A neutral vacant hafnium site (VHf) (15-fold site) in Hf5Si3 (space group No. 193) (32-atom cell, Si-rich) was studied in PET-OMat-S (machine-learned potential), where its formation energy equals 2.4 eV.

Neutral platinum on the molybdenum site (PtMo) in MoPt2Si3 (space group No. 26) (24-atom cell, from the pure elements) was studied in vdW-DF-cx (remark: doubtful: it includes the strain energy of another functional's geometry), where its formation energy equals 1.2 eV.

Within r2SCAN meta-GGA, neutral antimony on the indium site (SbIn) (next to 4 As) in As2In3Sb (space group No. 156) (24-atom cell, from the pure elements) (remark: doubtful) is found to have a formation energy of 1.9 eV.

A neutral vacant zinc site (VZn) (site 6 of 6) in SSeZn2 (space group No. 156) (36-atom cell, from the pure elements) was studied in PBE+D3 (remark: doubtful: it includes the strain energy of another functional's geometry), where its formation energy equals 3.3 eV.

Neutral sulfur on the selenium site (SSe) (site 1 of 3) in Mo2SSe3 (space group No. 156) (24-atom cell, from the pure elements) was studied in DFT-LDA (remark: doubtful: it includes the strain energy of another functional's geometry), where its formation energy equals -0.5 eV.

Within r2SCAN+rVV10, neutral nickel on the copper site (NiCu) in Al5CuNi (space group No. 160) (28-atom cell, from the pure elements) is found to have a formation energy of -0.6 eV.

Neutral arsenic on the gallium site (AsGa) in cubic AsGa (32-atom cell, Ga-rich) was studied in WC, where its formation energy equals 2.7 eV.

Within r2SCAN meta-GGA, a neutral vacant tellurium site (VTe) (site 1 of 4) in Ge4SSnTe4 (space group No. 8) (30-atom cell, from the pure elements) (remark: doubtful: it includes the strain energy of another functional's geometry) is found to have a formation energy of 2.1 eV.

A neutral vacant molybdenum site (VMo) (next to 5 Se and 1 Te) in Mo2Se7TeW2 (space group No. 6) (24-atom cell, from the pure elements) was studied in DFT (PBE) (remark: doubtful: it includes the strain energy of another functional's geometry), where its formation energy equals 4.7 eV.

A neutral B vacancy in Al3BN4 (space group Cmc21) (32-atom cell, from the pure elements) was studied in r2SCAN meta-GGA, where its formation energy equals 7.5 eV.

Within DFT (PBE), a neutral hydrogen interstitial (H(i)) in Ge3N8Sn3 (space group No. 174) (28-atom cell, from the pure elements) is found to have a formation energy of 2.3 eV.

Within r2SCAN meta-GGA, a neutral vacant aluminum site (VAl) (site 1 of 2) in Al2InO6Sc (space group No. 146) (40-atom cell, from the pure elements) is found to have a formation energy of 13.0 eV.